HSE predicts that orthorhombic MoCaO3 has a calculated least direct gap of 1.39 eV, a density of 5.17 g/cm³ and an energy above competing phases of 28 meV/atom. Experiment gives it a density of 5.171 g/cm³ (perovskite type, X-ray cell volume).
HSE predicts that rhombohedral BFO [R3c] has a calculated least direct gap of 3.57 eV, a density of 8.27 g/cm³ and an energy above competing phases of 25 meV/atom. As measured, it has a density of 8.37 g/cm³.
HSE06+D3 predicts that tetragonal Fe2Sr3O5Br2 [I4/mmm] has a calculated least direct gap of 3.72 eV, a density of 5.31 g/cm³ and an energy above competing phases of -20 meV/atom.
HSE predicts that cubic Ca3SbP [Pm-3m] has a calculated least direct gap of 1.23 eV.